First-principles data

orthorhombic Mg3Y4Li [Pmmm] by r²SCAN+rVV10, from the Fermi surface → mean plasma frequency 3.11 eV
tetragonal AlBe2CuS4 [I-4], temperature: 300 by Boltzmann equation in the hybrid HSE06 → HSE06 lattice thermal conductivity κ_lat at room temperature, averaged over x, y and z 15.4 W/(m·K), κL along the lowest-κ direction at room temperature (HSE06, BTE) 14.85 W/(m·K), ratio of maximum to minimum directional lattice thermal conductivity at room temperature from the Boltzmann transport equation with HSE06 1.05, mean relative phonon linewidth at room temperature (BTE, HSE06) 0.97 %, ratio of coherences' conductivity κC to total lattice thermal conductivity at room temperature (Boltzmann equation, HSE06) 0.76 %